DFT results

Experiment gives GaSb (zincblende, F-43m) a bulk modulus of 56.3 GPa. wurtzite GaSb (space group P63mc) was studied in DFT (r2SCAN), where its bulk modulus equals 53 GPa.